| Compound | System | Method | Remark | Result |
|---|---|---|---|---|
| interstitial C near the interface of SiO2 on 4H-SiC(1-100) | 0.9 Å into the 4H-SiC from interface 1, bonded to 3 C at charge +2, bonded to 3 C + 1 Si at charge -2 | HISS | one site in one model; includes a wider rearrangement of the stack; the defect moves or rebonds away from this site; the same calculation in HSE06 missed its lab check | effective correlation energy U_eff at charge state +1 1.23 eV; effective correlation energy U_eff at charge state 0 1.27 eV; effective correlation energy U_eff at charge state -1 0.60 eV |
| V_In centre in the near-interface region of Al2O3 on cation-terminated In0.5Ga0.5As(001) | 3.3 Å into the In0.5Ga0.5As from interface 2, the lower cation-terminated (001) face of In0.5Ga0.5As against Al2O3, at a site bonded to 4 As | r2SCAN | one site in one model; the defect moves or rebonds away from this site; not converged with the cell's size; the same calculation in HSE06 missed its lab check | effective correlation energy U_eff at charge state +2 -1.09 eV |
| O vacancy near the interface of SiO2-on-Si(001) (structure model 3) | 5.6 Å into the amorphous SiO2 from interface 1, at a site bonded to 2 Si | r2SCAN | one site in one model; includes a wider rearrangement of the stack; not converged with the cell's size; the same calculation in HSE06 missed its lab check | effective correlation energy U_eff at charge state +1 -2.84 eV |
| O2 interstitial in amorphous In-Ga oxide with a cation ratio of In:Ga = 1:5 | at a site beside a void where it rests at charge 0 as a triplet O2 molecule, with O bonded to no metal, and O bonded to no metal | HSE06 | a learned potential made the glass; not checked against measurements, and a related check on crystals missed; one site in one model | correlation energy U including structural relaxation 0.72 eV |
| Ga vacancy (V_Ga) near the heterojunction of pseudomorphic Al0.25Ga0.75N with GaN(0001) | 1.6 Å into the GaN from interface 2, the N face, (000-1), of GaN against Al0.25Ga0.75N, at a site bonded to 4 N | HISS | one site in one model; the defect moves or rebonds away from this site; a broken-symmetry spin state; the same calculation in HSE06 missed its lab check | effective correlation energy U_eff at charge state +2 -1.38 eV; effective correlation energy U_eff at charge state +1 1.19 eV |
| interstitial nitrogen near the interface of SiO2 on Si3N4 | 1.3 Å into the amorphous Si3N4 from interface 1, bonded to 1 N + 1 Si at charge +1, bonded to 1 N + 2 Si at charge -1 | TASK | one site in one model; the same calculation in HSE06 missed its lab check | effective correlation energy U_eff at charge state 0 1.94 eV |
| O at an interstitial site in amorphous In-Zn oxide (In:Zn = 1:3 at. ratio) | at a site where it rests at charge 0 as a peroxide ion, with O bonded to Zn at 1.98 Å, Zn at 2.00 Å, and O bonded to Zn at 1.99 Å, In at 2.14 Å | HSE06 | a learned potential made the glass; not checked against measurements, and a related check on crystals missed; a single hole may be bound too weakly; one site in one model; includes a lasting rearrangement of the glass | correlation energy U including structural relaxation -1.06 eV |
| Al vacancy close to the SiO2/Al0.25Ga0.75N interface for the two polar orientations of Al0.25Ga0.75N | 0.6 Å into the Al0.25Ga0.75N from interface 1, the metal face, (0001), of Al0.25Ga0.75N against SiO2, at a site bonded to 3 N + 1 O | r2SCAN | one site in one model; includes a wider rearrangement of the stack; a broken-symmetry spin state; the same calculation in HSE06 missed its lab check | effective correlation energy U_eff at charge state +1 0.05 eV; effective correlation energy U_eff at charge state 0 -0.49 eV |